First-principles data

We ran DFT-HSE06 on trigonal TiW3C2N2 (space group P3m1, no. 156) and found that its density of states N(E) averaged over approximately EF ± 0.2 eV is 0.216 states/eV per atom, its DOS spin polarization near EF is -4.03 % and its maximum site-projected spin moment is 0.526 μ_B.